First-principles data

Crystal; Space group; System; Functional; Remark; Result; lab value
Rh4Mg3Si; I4/mmm; -; r²SCAN; -; resistivity ρ at 300 K 4.7 micro-ohm cm; -
MnMg3O4; Pmmm; evaluated at temperature T = 600 K; r2SCAN+U; -; "lattice thermal conductivity along the a axis within a single 100 nm grain 7.4 W/(m·K); phonon thermal conductivity in the b direction inside one 100 nm grain 5.2 W/(m·K); intragrain lattice thermal conductivity along c for a grain size of 100 nm 5.2 W/(m·K)"; -
Na2Co(HPO3)2; P212121; -; r2SCAN+U; -; "rms vibrational amplitude of sodium along a single axis at T = 0 K 0.071 Å; rms vibrational amplitude of cobalt along a single axis at T = 0 K 0.043 Å; rms vibrational amplitude of hydrogen along a single axis at T = 0 K 0.129 Å; rms vibrational amplitude of phosphorus along a single axis at T = 0 K 0.045 Å; rms vibrational amplitude of oxygen along a single axis at T = 0 K 0.065 Å"; -
beta-VAgO3; Cm; holes; HSE06 + SOC; The holes are so heavy that they may hop rather than move in bands, which the calculation assumes; "thermoelectric power (TEP) at 300 K with doping of 1e+18 per cubic centimetre 761 uV/K; thermoelectric power (TEP) at 300 K with doping of 1e+19 per cubic centimetre 563 uV/K; thermoelectric power (TEP) at 300 K with doping of 1e+20 per cubic centimetre 364 uV/K; thermoelectric power (TEP) at 300 K with doping of 1e+21 per cubic centimetre 159 uV/K"; -
Ta2Hf; P63/mmc; -; PBEsol + SOC; -; "superconducting energy gap 0.49 meV; relative variation of the superconducting energy gap Δ 53 %; London magnetic penetration depth 88 nm; SC coherence length (ξ) 54 nm; electronic heat capacity coefficient renormalised by electron-phonon coupling 17 mJ/(K² mol of formula units); density of states at the Fermi level for both spins 1.38 per eV per atom"; -
η-phase (Ni2Nb3Si); -; -; r²SCAN; -; "unscreened plasma energy ħω_pl 1.6 eV; square root of the mean-square Fermi velocity 0.14 ×10⁶ m/s; density of states at the Fermi level for both spins 0.78 per eV per atom; electron–phonon mass-enhancement parameter λ 0.68; transport e-ph coupling strength (λtr) 0.68; phonon energy at which the cumulative transport electron-phonon coupling reaches half its total 16 meV"; -
SiO2; P6322; -; r²SCAN; -; E_form -3.01 eV atom⁻¹; SiO2 (alpha, P3121): formation enthalpy -910.94 kJ/mol, or -3.1471 eV/atom (298 K)
IrBa2O5; Pnma; evaluated at temperature T = 600 K; r²SCAN; -; "ω at 50% κph accumulation (100 nm grains) 47 cm-1; ω at 90% κph accumulation (100 nm grains) 241 cm-1"; -
PdSrTeO6; P312; -; r²SCAN; -; "√⟨u_c²⟩ of O at 298 K 0.094 Å; O RMS displacement ⊥ c at 298 K 0.085 Å"; -
Ca3SrGe2; Pmc21; electrons; r2SCAN + SOC; The undoped crystal's own electrons and holes change the coefficient by 10 μV/K or more up to 10¹⁸ per cm³ at 900 K, and the second set's often at heavier doping and lower temperature too. Those values hang on the gap, and on giving electrons and holes the same relaxation time. r2SCAN usually makes a gap too narrow. HSE06 gives these bands a gap of 0.81 eV; "thermoelectric power (TEP) at 300 K with doping of 1e+18 per cubic centimetre -364 uV/K; thermoelectric power (TEP) at 300 K with doping of 1e+19 per cubic centimetre -178 uV/K; thermoelectric power (TEP) at 300 K with doping of 1e+20 per cubic centimetre -60 uV/K; thermoelectric power (TEP) at 300 K with doping of 1e+21 per cubic centimetre -43 uV/K"; -
triplite (Mn2PO4F); -; -; r2SCAN+U; -; "pressure dependence ∂νi/∂P of the highest-frequency vibration 6.2 cm-1/GPa; Grüneisen parameter γi of the highest-wavenumber mode 0.61; lowest mode gamma of vibrations at 50 cm-1 or higher -1.8; incompressibility 111 GPa"; -
BiAg5Se4; Immm; holes; r2SCAN + SOC; The undoped crystal's own electrons and holes change the coefficient by 10 μV/K or more up to 10¹⁹ per cm³ at 300 K, up to 10²⁰ at 600 K and up to 10²⁰ at 900 K, and the second set's often at heavier doping and lower temperature too. Those values, of which some even have their sign reversed, hang on the gap, and on giving electrons and holes the same relaxation time. r2SCAN usually makes a gap too narrow. HSE06 gives these bands a gap of 0.43 eV; "thermoelectric power (TEP) at 900 K with doping of 1e+18 per cubic centimetre -18 uV/K; thermoelectric power (TEP) at 900 K with doping of 1e+19 per cubic centimetre -9 uV/K; thermoelectric power (TEP) at 900 K with doping of 1e+20 per cubic centimetre 77 uV/K; thermoelectric power (TEP) at 900 K with doping of 1e+21 per cubic centimetre 82 uV/K"; -
MnLaSbO6; P312; evaluated at temperature T = 600 K; r2SCAN+U; -; "lattice heat conductivity 4.2 W/(m·K); kL (no isotope scattering) 4.2 W/(m·K); lattice thermal conductivity at a crystallite size of 100 nm 3.4 W/(m·K); lattice thermal diffusivity 1.5 mm²/s; constant-volume heat capacity 2.88 MJ/(m³ K); heat-capacity-weighted phonon–phonon linewidth in per cent of frequency 2.2"; -
Mg3Al2Si3O12; Ia-3d; -; r²SCAN; -; highest LO frequency of the IR-active modes 1057 cm-1; -
CeSiBO5; P31; -; r2SCAN+U; -; "√⟨u_c²⟩ of Ce at 298 K 0.069 Å; Ce RMS displacement ⊥ c at 298 K 0.067 Å; √⟨u_c²⟩ of Si at 298 K 0.058 Å; Si RMS displacement ⊥ c at 298 K 0.062 Å; √⟨u_c²⟩ of B at 298 K 0.065 Å; B RMS displacement ⊥ c at 298 K 0.068 Å"; -
KLi2As; Pmmn; holes; HSE06 + SOC; -; "thermoelectric power (TEP) at 300 K with doping of 1e+18 per cubic centimetre 516 uV/K; thermoelectric power (TEP) at 300 K with doping of 1e+19 per cubic centimetre 320 uV/K; thermoelectric power (TEP) at 300 K with doping of 1e+20 per cubic centimetre 140 uV/K; thermoelectric power (TEP) at 300 K with doping of 1e+21 per cubic centimetre 26 uV/K"; -
Zr2Pd2CuAgIn2; P-4m2; -; r²SCAN; -; energy of the highest-frequency phonon mode 26 meV; -
rutile MoO2; -; -; r2SCAN+U; -; "molybdenum phonon band centre 243 cm-1; oxygen phonon band centre 435 cm-1"; -
Fe4CaRbAs4; P4/mmm; -; r²SCAN; -; volume per atom 20.6 Å3/atom; -
garnet-type Fe2Li3Na3F12; -; -; r2SCAN+U; -; "highest phonon frequency ω_max 625 cm-1; maximum longitudinal phonon frequency at the Gamma point 623 cm-1; ⟨ωph⟩ 290 cm-1; TD derived from the average phonon frequency 557 K; maximum phonon gap 32 cm-1; ZPVE 54.0 meV per atom"; -
C3H5LiO2; P21/c; -; r2SCAN+rVV10 and r2SCAN; -; "Fröhlich α (electrons) 4.59; Eb (electron polaron) 271 meV; averaged LO-phonon energy ELO 55 meV"; -
CuBS2; I-42d; electrons; r2SCAN + SOC; -; "thermoelectric power (TEP) at 900 K with doping of 1e+18 per cubic centimetre -597 uV/K; thermoelectric power (TEP) at 900 K with doping of 1e+19 per cubic centimetre -402 uV/K; thermoelectric power (TEP) at 900 K with doping of 1e+20 per cubic centimetre -232 uV/K; thermoelectric power (TEP) at 900 K with doping of 1e+21 per cubic centimetre -108 uV/K"; -
hexagonal BN; -; evaluated at temperature T = 300 K; r2SCAN+rVV10; -; "ω at 50% κph accumulation (100 nm grains) 319 cm-1; ω at 90% κph accumulation (100 nm grains) 750 cm-1"; -
wurtzite CdTe; P63mc; -; r2SCAN and r2SCAN+rVV10; signs depend on the cell's orientation; "r33^el -5.24 pm/V; r13^el 2.21 pm/V; r51^el 2.17 pm/V"; -
CdAg2O4; I41/a; evaluated at temperature T = 300 K; r²SCAN; -; "median mean free path Λ of thermal energy carriers 33 nm; median group velocity of heat-carrying phonons 2.4 km s⁻¹; thermal-conductivity-weighted median phonon lifetime 12 ps"; -
TiScO3; R-3; -; r2SCAN+U; -; magnetic moment per atom 0.00 Bohr magnetons per atom; -
PtGaCrO6; P42nm; at 600 K; r²SCAN; -; "median mean free path Λ of thermal energy carriers 34 nm; median group velocity of heat-carrying phonons 3.7 km s⁻¹; thermal-conductivity-weighted median phonon lifetime 7.6 ps"; -
ZnFrI3; Cmc21; -; r2SCAN+rVV10; -; "francium phonon band centre 34 cm-1; zinc phonon band centre 139 cm-1; iodine phonon band centre 72 cm-1"; -
SnAu2Tm2; P42/mnm; -; r²SCAN; -; "TCR at 300 K 0.34 % per K; specific electrical resistance at 77 K 8.8 micro-ohm cm; ρ_wire (8 nm, 300 K, best of three axes) 42 micro-ohm cm; current-weighted average electron MFP ⟨ℓ⟩ at 300 K 9.7 nm; Drude scattering time τ at 300 K 11 fs; κe (Wiedemann–Franz, 300 K) 19 W/(m·K)"; -
ZrS2; P63mc; evaluated at temperature T = 300 K; r2SCAN+rVV10; -; "lattice heat conductivity 11 W/(m·K); kL (no isotope scattering) 11 W/(m·K); lattice thermal conductivity at a crystallite size of 100 nm 5.9 W/(m·K); lattice thermal diffusivity 6.6 mm²/s; constant-volume heat capacity 1.62 MJ/(m³ K); heat-capacity-weighted phonon–phonon linewidth in per cent of frequency 4.7"; ZrS2 (P-3m1): thermal conductivity 2.22 W/(m K)
LaSnF7; P21; -; r²SCAN; signs depend on the cell's orientation; "ionic contribution to the electro-optic coefficient r32 -0.47 pm/V; ionic contribution to the electro-optic coefficient r12 -0.43 pm/V; ionic contribution to the electro-optic coefficient r43 -0.25 pm/V; ionic contribution to the electro-optic coefficient r52 -0.22 pm/V; ionic contribution to the electro-optic coefficient r61 -0.13 pm/V; ionic contribution to the electro-optic coefficient r22 -0.16 pm/V"; -
InMg2BiO6; R3; electrons; r2SCAN + SOC; -; "max. power factor/τ (T = 300 K) 2.4 ×10¹⁰ W/(m K² s); max. power factor/τ (T = 600 K) 6.4 ×10¹⁰ W/(m K² s); max. power factor/τ (T = 900 K) 11 ×10¹⁰ W/(m K² s)"; -